α-alumina, Rh at an interstitial site (Rhᵢ), charge 0, spin 1/2, about C1 symmetry, nucleus: Al with 5 O at 1.78 to 2.20 Å and 1 Rh at 2.16 Å, 2.16 Å from the atom with the most spin
functional: DD-PBE0 on HSE06 geometries
²⁷Al nuclear quadrupole coupling constant (NQCC): -16.0 MHz
spin density integrated over the atom's Voronoi cell: -0.023 electrons

HfZrO4 in Pc, Al on Hf's site next to W on Hf's site, polar orthorhombic phase, Hf and Zr in alternate (001) planes, charge -1, spin 1, about C1 symmetry, nucleus: Al with 6 O at 1.89 to 2.13 Å, part of the defect, 3.72 Å from the atom with the most spin
functional: HSE06 hybrid DFT
²⁷Al nuclear quadrupole coupling constant (NQCC): 2.43 MHz
electric field gradient asymmetry parameter: 0.50
spin density integrated over the atom's Voronoi cell: 0.003 electrons
integrated s spin density inside the atomic PAW sphere: 0.001 electrons
spin-up minus spin-down p occupation in the atom's PAW sphere: 0.001 electrons

hexagonal lanthanum oxide in P-3m1, defect pair of Al on the La site and Al on the La site (AlLa–AlLa), charge +1, spin 1/2, about C1 symmetry, nucleus: Al with 4 O at 1.77 to 1.86 Å and 1 Al at 2.65 Å, part of the defect, 5.96 Å from the atom with the most spin
functional: r²SCAN on HSE06 geometries
²⁷Al nuclear quadrupole coupling constant (NQCC): 11.6 MHz
spin density integrated over the atom's Voronoi cell: 0.000 electrons

hafnon (hafnium silicate), defect pair of La on the Hf site and Al on the Si site (LaHf–AlSi), charge -1, spin 1/2, about C1 symmetry, nucleus: Al with 4 O at 1.69 to 1.75 Å, part of the defect, 1.75 Å from the atom with the most spin
functional: PBEsol on HSE06 geometries
²⁷Al nuclear quadrupole coupling constant (NQCC): -10.8 MHz
spin density integrated over the atom's Voronoi cell: -0.006 electrons

HfO2 in Pca21, Al on Hf's site next to N on O's site, charge -1, spin 1/2, on the O site with 3 Hf at a mean 2.10 Å, about C1 symmetry, nucleus: Al with 5 O at 1.92 to 2.09 Å and 1 N at 1.97 Å, part of the defect, 1.97 Å from the atom with the most spin
functional: HSE06 hybrid DFT
remark: the electron may be partly the host's own
²⁷Al nuclear quadrupole coupling constant (NQCC): -6.81 MHz
electric field gradient asymmetry parameter: 0.42
spin density integrated over the atom's Voronoi cell: -0.003 electrons
integrated s spin density inside the atomic PAW sphere: -0.004 electrons
spin-up minus spin-down p occupation in the atom's PAW sphere: -0.004 electrons
d-orbital spin population in the atom's PAW sphere: 0.001 electrons

2H-aluminum nitride, defect pair of Si on the Al site and Hf on the Al site (SiAl–HfAl), charge +1, spin 1/2, about C1 symmetry, nucleus: Al with 4 N at 1.88 to 1.91 Å, 5.33 Å from the atom with the most spin
functional: HSE06 hybrid DFT
remark: sensitive to the k-mesh
²⁷Al nuclear quadrupole coupling constant (NQCC): 1.68 MHz
electric field gradient asymmetry parameter: 0.67
spin density integrated over the atom's Voronoi cell: 0.004 electrons
integrated s spin density inside the atomic PAW sphere: 0.002 electrons
spin-up minus spin-down p occupation in the atom's PAW sphere: 0.001 electrons

cubic yttrium oxide, Al on the Y site (AlY), charge +1, spin 1/2, on the Y site with 6 O at a mean 2.28 Å, about C1 symmetry, nucleus: Al with 4 O at 1.82 to 1.88 Å, part of the defect, 2.89 Å from the atom with the most spin
functional: PBEsol on HSE06 geometries
²⁷Al nuclear quadrupole coupling constant (NQCC): 3.20 MHz
spin density integrated over the atom's Voronoi cell: -0.004 electrons

alpha-quartz silica, defect pair of Zr on the Si site and Al on the Si site (ZrSi–AlSi), charge 0, spin 1/2, about C1 symmetry, nucleus: Al with 4 O at 1.69 to 1.80 Å, part of the defect, 1.8 Å from the atom with the most spin
functional: HSE06 hybrid DFT
remark: HSE06, which gave the structure, may spread the hole too far
²⁷Al nuclear quadrupole coupling constant (NQCC): 15.0 MHz
electric field gradient asymmetry parameter: 0.58
spin density integrated over the atom's Voronoi cell: -0.012 electrons
integrated s spin density inside the atomic PAW sphere: -0.003 electrons
spin-up minus spin-down p occupation in the atom's PAW sphere: -0.007 electrons
d-orbital spin population in the atom's PAW sphere: -0.003 electrons